First-principles data

Compound	Case	Theory	Remark	Ground-state O partial charge from intrinsic atomic orbitals [e]
Al<sub>2</sub>O<sub>3</sub>/As-terminated In<sub>0.5</sub>Ga<sub>0.5</sub>As(001)	O atom (bonded to 3 Al at 1.75 to 1.82 Å; 3.4 Å from the defect's centre; 2.1 Å into the amorphous Al2O3 from the interface) at interstitial H (charge +1; 0.3 Å into the amorphous Al2O3 from the interface) in a stack	HSE	one small model of the interface; the alloy is an ordered stand-in; includes a wider rearrangement of the stack	-0.92
orthorhombic Hf<sub>0.5</sub>Zr<sub>0.5</sub>O<sub>2</sub>(100) film on an amorphous SiO<sub>2</sub> substrate	O atom (bonded to 1 Si at 1.62 Å, 1 Hf at 2.07 Å and 1 Zr at 2.45 Å; 3.1 Å from the defect's centre; 0.1 Å into the orthorhombic Hf0.5Zr0.5O2 from the interface) at an O vacancy with added F (charge -1; 0.7 Å into the orthorhombic Hf0.5Zr0.5O2 from the interface) in a stack	HSE	one small model of the interface; the alloy is an ordered stand-in	-0.87
Si(001) with an overlayer of Si<sub>2</sub>N<sub>2</sub>O	O atom (bonded to 2 Si at 1.60 to 1.62 Å with an angle of 116°; 2.6 Å from the defect's centre; 4.1 Å into the amorphous Si2N2O from the other interface) at a Si dangling bond (backed by two N and one O) with added OH (charge 0; 3.9 Å into the amorphous Si2N2O from the interface) in a stack	HSE	one small model of the interface	-0.89
SiO<sub>2</sub> on (001) silicon (model 3)	O atom (bonded to 2 Si at 1.62 to 1.63 Å with an angle of 146°; 2.3 Å from the defect's centre; 4.5 Å into the amorphous SiO2 from the interface) at an O vacancy (charge 0; 5.6 Å into the amorphous SiO2 from the interface) in a stack	HSE	one small model of the interface	-0.93
(110) silicon with HfO<sub>2</sub> over an interlayer of SiO<sub>2</sub>	O atom (bonded to 1 Si at 1.69 Å and 2 Hf at 2.17 to 2.24 Å; 2.1 Å from the defect's centre; 0.3 Å into the amorphous SiO2 from the SiO2/HfO2 interface nearest the channel's upper face) at an O vacancy (charge +2; 1.5 Å into the amorphous HfO2 from the SiO2/HfO2 interface nearest the channel's upper face) in a stack	HSE	one small model of the interface	-0.87
nitrided SiO<sub>2</sub> on the 4H-SiC{0001} faces	O atom (bonded to 2 Si at 1.60 to 1.71 Å with an angle of 128°; 2.2 Å from the defect's centre; 4.1 Å into the amorphous SiO2 from the interface at the Si face (0001) of 4H-SiC) at interstitial H (charge -1; 2.1 Å into the amorphous SiO2 from the interface at the Si face (0001) of 4H-SiC) in a stack	HSE	one small model of the interface	-0.93
Al<sub>2</sub>O<sub>3</sub> on (0001) GaN	O atom (bonded to 4 Ga at 1.97 to 2.14 Å; 0.2 Å from the defect's centre; 1.6 Å into the GaN from the interface at the Ga face (0001) of GaN) at an N vacancy (charge +3; 1.5 Å into the GaN from the interface at the Ga face (0001) of GaN) in a stack	HSE	one small model of the interface; the glass has partly ordered; includes a wider rearrangement of the stack; atoms move off their sites	-0.70
amorphous SiO2 on amorphous InGaZnO4 (model 2)	O atom (bonded to 1 H at 0.97 Å, 1 Ga at 1.99 Å, 1 Zn at 2.17 Å and 1 In at 2.20 Å; bonded to the added H; 3.2 Å into the amorphous InGaZnO4 from the interface) at Cu on Ga's site with added H (charge 0; spin moment 1 μB; 3.6 Å into the amorphous InGaZnO4 from the interface) in a stack	HSE	one small model of the interface; a lower structure may be missing	-0.79
HfO<sub>2</sub> (monoclinic, (001) orientation) on SiO<sub>2</sub> (amorphous)	O atom (bonded to 1 Si at 1.71 Å and 2 Hf at 2.11 to 2.17 Å; 3.4 Å from the defect's centre; at the interface) at interstitial H (charge +1; 1.5 Å into the amorphous SiO2 from the interface) in a stack	HSE	one small model of the interface	-0.83
HfO<sub>2</sub> on In<sub>3</sub>GaZn<sub>2</sub>O<sub>8</sub> (both amorphous)	O atom (bonded to 2 Hf at 2.03 to 2.04 Å and 1 Zn at 2.07 Å; 2.4 Å from the defect's centre; 1.5 Å into the amorphous HfO2 from the interface) at an O vacancy with added NH (charge 0; 0.1 Å into the amorphous In3GaZn2O8 from the interface) in a stack	HSE	one small model of the interface; a lower structure may be missing	-0.90
HfO<sub>2</sub> on InGa<sub>3</sub>Zn<sub>2</sub>O<sub>8</sub> (both amorphous)	O atom (bonded to 2 Ga at 1.89 to 1.96 Å, 1 In at 2.14 Å and 1 Zn at 2.22 Å; 3.6 Å from the defect's centre; 2.6 Å into the amorphous InGa3Zn2O8 from the interface) at an O vacancy with 2 N in place of 2 O beside it (charge +6; 0.5 Å into the amorphous InGa3Zn2O8 from the interface) in a stack	HSE	one small model of the interface; includes a wider rearrangement of the stack; an unsure alignment; atoms move off their sites; the defect has rebonded away from its first site	-0.84
SiO2 on Si3N4	O atom (bonded to 2 Si at 1.63 to 1.70 Å with an angle of 132°; 1.6 Å from the defect's centre; 0.7 Å into the amorphous Si3N4 from the interface) at a regular Si atom (as a self-trapping site) (charge -2; 1.0 Å into the amorphous Si3N4 from the interface) in a stack	HSE	one small model of the interface; a lower structure may be missing	-0.92